Calculations on the etch step (*Si)2(*SiF)GeF + HF(g) → (*Si)(*SiF)GeF2 + *SiH (HF breaking the Ge-Si back bond; Ge in place of the reacting Si atom) on Si(100)-(2×1), with one F on each dimer atom (1.18 nm² cell) with HSE06-D3(BJ)//r²SCAN+rVV10 (remark: r2SCAN+rVV10 missed its lab check on barriers) yield an activation barrier (from the adsorbed state) of 1.98 eV, a transition-state energy (relative to the separated reactants) of 1.52 eV and a reverse barrier of 1.24 eV.